Simulation summary

According to r2SCAN+D3(BJ), C₂H₇N₃Se₂ [P1̄, no. 2] (remark: doubtful) has a harmonic average of the effective mass of holes over crystal directions of 2.763 m_e.
At the r2SCAN+SOC level, CsLi₂Cl₃ [P4̄m2, no. 115] (remark: doubtful) shows a harmonic average of the effective mass of holes over crystal directions of 2.076 m_e.
According to WC, Cd₃Zn₃Se₅Te [P3m1, no. 156] has a harmonic average of the effective mass of holes over crystal directions of 0.238 m_e.
At the HSE06 hybrid DFT level, RbTlCu₂H₄ [F4̄3m, no. 216] (remark: doubtful) shows a harmonic average of the effective mass of holes over crystal directions of 0.605 m_e.
According to r2SCAN meta-GGA, In2AlPAs2 [Pm] (+2% uniaxial strain along [001], other dimensions held) has a harmonic average of the effective mass of holes over crystal directions of 0.144 m_e, a strain energy of 4.073 meV atom⁻¹ and an axial stress under uniaxial loading (tensile positive) of 2.546 GPa.
According to r2SCAN meta-GGA, CuC₂N₃ (copper(I) dicyanamide) [Pnma, no. 62] ((001) biaxial strain, ε = +2%) (remark: doubtful) has a harmonic average of the effective mass of holes over crystal directions of 2.232 m_e.
According to GAM, ZnWO₄ (zinc tungstate) [P2/c, no. 13] (remark: doubtful) has a harmonic average of the effective mass of holes over crystal directions of 2.221 m_e.
At the mBJ level, Sc₂InGaO₆ [R3, no. 146] (under uniaxial strain of +1.5% in the [112̄0] direction, other dimensions fixed) (remark: doubtful) shows a harmonic average of the effective mass of holes over crystal directions of 2.534 m_e.
At the DFT (PBEsol) level, Bi₂TeO₆ [Aea2, no. 41] ((001) biaxial strain, ε = -0.75%) (remark: doubtful) shows a harmonic average of the effective mass of holes over crystal directions of 2.776 m_e.
According to LAK, alpha-tin monosulfide ((001) biaxial strain, ε = +0.8%) has a harmonic average of the effective mass of holes over crystal directions of 0.556 m_e. Experiment gives unstrained SnS (orthorhombic, Pnma) a hole mass of 0.95 m_e (density-of-states).
At the DFT (PBEsol) level, CsLuTe₂ [P6₃/mmc, no. 194] shows a harmonic average of the effective mass of holes over crystal directions of 0.360 m_e, a Hill shear modulus of 18.07 GPa, a VRH Young's modulus of 45.24 GPa, an elastic modulus C11 of 50.13 GPa and an elastic modulus C12 of 18.67 GPa.
At the WC level, MgSc2SnN4 [Pmm2] shows a harmonic average of the effective mass of holes over crystal directions of 0.233 m_e.
According to r2SCAN meta-GGA, Pb₃ZrTi₂O₉ [Pm, no. 6] (uniaxial [001] strain of +0.8%) (remark: doubtful) has a harmonic average of the effective mass of holes over crystal directions of 0.564 m_e.
At the r2SCAN meta-GGA level, CsLiTeBr4Cl2 [C2] (remark: doubtful) shows a harmonic average of the effective mass of holes over crystal directions of 5.381 m_e.
According to MN15-L, Cs₂TiF₂I₄ [C2/m, no. 12] has a harmonic average of the effective mass of holes over crystal directions of 1.049 m_e.
At the WC level, PbSrAsSbO₆ [F4̄3m, no. 216] (remark: doubtful) shows a harmonic average of the effective mass of holes over crystal directions of 0.681 m_e.
According to DFT (PBEsol), Sr₃WO₆ (tristrontium tungstate) [C2/m, no. 12] has a harmonic average of the effective mass of holes over crystal directions of 2.492 m_e and a median of the optical transition energies of 7.573 eV.
According to r2SCAN meta-GGA, Ca4H6BrCl [C2/m] (-3% uniaxial strain along [010]) has a harmonic average of the effective mass of holes over crystal directions of 0.277 m_e, a strain energy of 3.196 meV atom⁻¹ and an axial stress under uniaxial loading (tensile positive) of -2.254 GPa.
At the DFT (PBEsol) level, Zn3SeTe2 [I-4m2] shows a harmonic average of the effective mass of holes over crystal directions of 0.189 m_e, a Hill shear modulus of 25.15 GPa, a VRH Young's modulus of 65.41 GPa, an elastic modulus C11 of 95.13 GPa and an elastic modulus C12 of 26.18 GPa.
At the DFT (PBEsol) level, AlGaO₃ [C2/c, no. 15] ((001) biaxial strain, ε = -1.6%) shows a harmonic average of the effective mass of holes over crystal directions of 1.955 m_e, a strain energy of 5.750 meV atom⁻¹ and a mean biaxial stress (tension positive) of -5.642 GPa.
According to DFT (PBEsol), Cs₄Ca₂Cl₄IBr₃ [Amm2, no. 38] (uniaxial [010] strain of +0.5%) (remark: doubtful) has a harmonic average of the effective mass of holes over crystal directions of 1.571 m_e.
At the HSE06 hybrid DFT level, PbSnS₂ [Amm2, no. 38] ((001) biaxial strain, ε = +1%) (remark: doubtful) shows a harmonic average of the effective mass of holes over crystal directions of 0.219 m_e.
At the DFT-LDA level, SnGe₃Se₃Te [Pm, no. 6] (applied [010]–[100] shear of +2.25%) (remark: doubtful: the gap is so narrow that the bands may be inverted) shows a harmonic average of the effective mass of holes over crystal directions of 0.270 m_e.
At the r2SCAN meta-GGA level, Li2SrNb2O7 [I4/mmm] shows a harmonic average of the effective mass of holes over crystal directions of 1.632 m_e.